gaseous BaI2, name: barium diiodide by ωB97X-D3(BJ) => Ba(center)–I(ligand) distance 3.034 angstrom, iodine–barium–iodine angle 136 deg